Calculations on HfZrTiNi<sub>4</sub>As<sub>4</sub> [#6] with r2SCAN meta-GGA yield a formation enthalpy of -0.8 eV atom⁻¹.
With DFT (PBEsol), we obtain for Sr3HfFeRuO9 [P3m1] a formation enthalpy of -2.4 eV atom⁻¹.
With r²SCAN+rVV10, we obtain for CaGe<sub>3</sub> [#139] a formation enthalpy of -0.3 eV atom⁻¹.
Calculations on MgRu<sub>2</sub>Al<sub>3</sub> [#123] with DFT (PBEsol) yield a formation enthalpy of -0.5 eV atom⁻¹.
With WC, we obtain for LaAlS<sub>3</sub> [#167] a formation enthalpy of -1.7 eV atom⁻¹.
With HSE06 hybrid DFT, we obtain for Mg<sub>2</sub>Pb<sub>3</sub>S<sub>4</sub>Se [#166] a formation enthalpy of -0.9 eV atom⁻¹.
With DFT-LDA, we obtain for Pt<sub>2</sub>ZnSi<sub>2</sub> [#12] (remark: doubtful: it includes the strain energy of another functional's geometry) a formation enthalpy of -0.5 eV atom⁻¹.
With r2SCAN meta-GGA, we obtain for UWB<sub>4</sub> [#65] (remark: doubtful) a formation enthalpy of -0.5 eV atom⁻¹.
Calculations on Mg<sub>3</sub>Au<sub>2</sub>In<sub>3</sub>Ge [#8] with DFT-LDA (remark: doubtful: it includes the strain energy of another functional's geometry) yield a formation enthalpy of -0.2 eV atom⁻¹.
With MACE-MPA-0 (machine-learned potential), we obtain for HfMoZr<sub>4</sub>N<sub>6</sub> [#6] a formation enthalpy of -1.5 eV atom⁻¹.
With DFT (PBEsol), we obtain for LiCa4Sc3 [Cmmm] a formation enthalpy of 0.3 eV atom⁻¹.
Calculations on InGa<sub>4</sub>BP<sub>6</sub> [#8] with MACE-MPA-0 (machine-learned potential) yield a formation enthalpy of -0.2 eV atom⁻¹.
With PET-MAD-S 1.6 (machine-learned potential), we obtain for V<sub>3</sub>SiGe<sub>5</sub> [#5] a formation enthalpy of -0.2 eV atom⁻¹.
Calculations on HfV<sub>2</sub>Ga<sub>4</sub> [#139] with vdW-DF3-opt1 (remark: doubtful: it includes the strain energy of another functional's geometry) yield a formation enthalpy of -0.4 eV atom⁻¹.
Calculations on GaAlBi2 [R3m] with PET-MAD-S 1.6 (machine-learned potential) yield a formation enthalpy of 0.0 eV atom⁻¹.
With BEEF-vdW, we obtain for Hf<sub>3</sub>SSe<sub>2</sub>Te<sub>3</sub> [#146] a formation enthalpy of -1.1 eV atom⁻¹.